With LAK on r2SCAN geometries, we obtain for an O atom (of a hydroxyl; neighbours Ga at 1.94 Å (which has 5 O), Ga at 1.95 Å (5 O); H at 0.969 Å; 0.97 Å from the defect) at interstitial H (charge +1; as a hydroxyl; nearest metals Ga at 2.5 Å, Ga at 2.6 Å, Ga at 2.6 Å, Ga at 3.1 Å and Ga at 3.2 Å) in amorphous In-Ga-Zn oxide (In:Ga:Zn = 1:4:1) (remark: such values missed their lab check; a learned potential made the glass) a NQCC C_Q for ¹⁷O of -6.42 MHz and a quadrupole asymmetry parameter η of 0.61. With r2SCAN, we obtain for an O atom (bonded to 1 In, 1 Ga and 2 Zn; 3.03 Å from the defect) at an O vacancy with one H 2.2 Å away (charge -1; as H on metal; the missing O was bonded to 1 Ga and 2 Zn; the metals nearest to the vacant site are In at 1.6 Å, In at 1.8 Å, Ga at 2.5 Å, Zn at 2.6 Å and Zn at 3.2 Å) in non-crystalline In–Ga–Zn oxide with [In]:[Ga]:[Zn] = 2:1:3 (remark: such values missed their lab check; a learned potential made the glass; the structure isn't a minimum in HSE06; metals trap two of the electrons, and in HSE06 such forms are almost never as stable as charge +1; includes a lasting rearrangement of the glass) a NQCC C_Q for ¹⁷O of 2.65 MHz and a quadrupole asymmetry parameter η of 0.55. With r2SCAN, we obtain for an O atom (bonded to 3 In; 2.93 Å from the defect) at an O vacancy holding one H (charge +1; as H on metal; the missing O was bonded to 3 In; nearest metals In at 2.1 Å, In at 2.2 Å, In at 2.3 Å, In at 3.1 Å and In at 3.2 Å) in amorphous In2O3 (remark: such values missed their lab check; a learned potential made the glass) a NQCC C_Q for ¹⁷O of 5.55 MHz and a quadrupole asymmetry parameter η of 0.31. Calculations on an O atom (bonded to 3 Zn; 3.16 Å from the defect) at interstitial H (charge -1; as a hydroxyl; nearest metals Ga at 2.4 Å, Zn at 2.6 Å, Zn at 2.7 Å, Zn at 2.8 Å and Zn at 2.8 Å) in a-GaZnO (Ga:Zn = 1:5) with LAK on r2SCAN geometries (remark: such values missed their lab check; a learned potential made the glass; metals trap two of the electrons, and in HSE06 such forms are almost never as stable as charge +1; includes a lasting rearrangement of the glass) yield a NQCC C_Q for ¹⁷O of 3.64 MHz. With LAK on r2SCAN geometries, we obtain for an O atom (bonded to 2 Ga and 2 Zn; 2.67 Å from the defect) at interstitial H (charge -1; as H on metal; nearest metals In at 1.9 Å, Ga at 1.9 Å, Zn at 2.0 Å, Ga at 3.1 Å and Ga at 3.3 Å) in non-crystalline In–Ga–Zn oxide with [In]:[Ga]:[Zn] = 1:3:2 (remark: such values missed their lab check; a learned potential made the glass; usually not the lowest form at this charge) a NQCC C_Q for ¹⁷O of -2.43 MHz. With LAK on r2SCAN geometries, we obtain for an O atom (bonded to 3 Ga; 3.90 Å from the defect) at interstitial H (charge -1; as a hydroxyl; nearest metals Ga at 2.4 Å, In at 2.7 Å, Ga at 2.8 Å, Ga at 3.1 Å and Ga at 3.2 Å) in a-InGaO (In:Ga = 1:2) (remark: such values missed their lab check; a learned potential made the glass; metals trap two of the electrons, and in HSE06 such forms are almost never as stable as charge +1; includes a lasting rearrangement of the glass) a NQCC C_Q for ¹⁷O of 3.43 MHz. Calculations on an O atom (bonded to 2 In and 1 Ga; 2.18 Å from the defect) at interstitial H (charge -1; as a hydroxyl; nearest metals Ga at 2.5 Å, In at 2.6 Å, Zn at 2.6 Å, Zn at 3.0 Å and In at 3.1 Å) in non-crystalline In–Ga–Zn oxide with [In]:[Ga]:[Zn] = 3:2:1 with HSE06 on r2SCAN geometries (remark: such values missed their lab check; a learned potential made the glass; it may ionize in a larger cell; metals trap two of the electrons, and in HSE06 such forms are almost never as stable as charge +1; includes a lasting rearrangement of the glass) yield a NQCC C_Q for ¹⁷O of 5.02 MHz. Calculations on an O atom (bonded to 3 Ga at 1.82 to 1.96 Å) in amorphous Ga2O3 (a-Ga2O3) (defect-free, melt-quenched sample 8) with r2SCAN with semicore states (remark: such values missed their lab check; a learned potential made the glass) yield a NQCC C_Q for ¹⁷O of 4.89 MHz. With r2SCAN, we obtain for an O atom (bonded to 1 Ga and 2 Zn; 3.11 Å from the defect) at an O vacancy holding two H (charge 0; as two H on metals; the missing O was bonded to 1 Ga and 2 Zn; nearest metals Ga at 1.8 Å, Zn at 2.0 Å, Zn at 2.1 Å, Zn at 2.8 Å and Zn at 3.7 Å) in a-GaZnO (Ga:Zn = 1:1) (remark: such values missed their lab check; a learned potential made the glass) a NQCC C_Q for ¹⁷O of 5.35 MHz and a quadrupole asymmetry parameter η of 0.45. Calculations on an O atom (bonded to 1 In, 1 Ga and 2 Zn at 1.82 to 2.17 Å) in non-crystalline In–Ga–Zn oxide with [In]:[Ga]:[Zn] = 1:2:1 (defect-free, melt-quenched sample 6) with LAK on r2SCAN geometries (remark: such values missed their lab check; a learned potential made the glass) yield a NQCC C_Q for ¹⁷O of 2.32 MHz. Calculations on an O atom (bonded to 2 In and 2 Ga; 3.03 Å from the defect) at an O vacancy (charge +2; the missing O was bonded to 3 Ga; nearest metals Ga at 2.2 Å, Ga at 2.2 Å, Ga at 2.8 Å, Ga at 2.9 Å and Ga at 3.5 Å) in a-InGaO (In:Ga = 1:1) with LAK on r2SCAN geometries (remark: such values missed their lab check; a learned potential made the glass) yield a NQCC C_Q for ¹⁷O of 3.15 MHz. Calculations on an O atom (bonded to 2 In and 1 Ga; 3.11 Å from the defect) at an O vacancy holding one H (charge -1; as H on metal; the missing O was bonded to 1 In and 2 Ga; nearest metals In at 1.8 Å, Ga at 1.8 Å, Ga at 2.4 Å, Zn at 2.8 Å and In at 2.9 Å) in non-crystalline In–Ga–Zn oxide with [In]:[Ga]:[Zn] = 2:3:1 with LAK on r2SCAN geometries (remark: such values missed their lab check; a learned potential made the glass; metals trap two of the electrons, and in HSE06 such forms are almost never as stable as charge +1) yield a NQCC C_Q for ¹⁷O of 4.69 MHz. Calculations on an O atom (bonded to 2 Ga and 2 Zn at 1.90 to 2.11 Å) in amorphous Ga-Zn oxide (Ga:Zn = 5:1) (defect-free, quenched sample 8) with LAK on r2SCAN geometries (remark: such values missed their lab check; a learned potential made the glass) yield a NQCC C_Q for ¹⁷O of 2.44 MHz. Calculations on an O atom (bonded to 4 In; 3.69 Å from the defect) at two interstitial H from a split H2 (charge 0; as one H on metal and a hydroxyl; the metals nearest to either H are In at 1.8 Å, Zn at 2.3 Å, In at 2.6 Å, In at 2.8 Å and In at 3.2 Å) in a-InZnO (In:Zn = 5:1) with HSE06 on r2SCAN geometries (remark: such values missed their lab check; a learned potential made the glass) yield a NQCC C_Q for ¹⁷O of 2.90 MHz. Calculations on an O atom (bonded to 2 In and 2 Zn; 3.70 Å from the defect) at interstitial H (charge -1; as H on metal; nearest metals Zn at 1.6 Å, In at 1.9 Å, Zn at 2.1 Å, Zn at 2.6 Å and Zn at 3.2 Å) in a-InZnO (In:Zn = 1:2) with r2SCAN (remark: such values missed their lab check; a learned potential made the glass; usually not the lowest form at this charge) yield a NQCC C_Q for ¹⁷O of 2.59 MHz and a quadrupole asymmetry parameter η of 0.47. With r2SCAN, we obtain for an O atom (bonded to 1 In and 3 Zn; 3.95 Å from the defect) at an O vacancy holding two H (charge +2; as one H on metal and a hydroxyl; the missing O was bonded to 4 Zn; nearest metals Zn at 1.9 Å, Zn at 2.0 Å, Zn at 2.2 Å, Zn at 2.4 Å and Zn at 2.7 Å) in amorphous In-Zn oxide (In:Zn = 1:5) (remark: such values missed their lab check; a learned potential made the glass) a NQCC C_Q for ¹⁷O of 2.36 MHz and a quadrupole asymmetry parameter η of 0.22.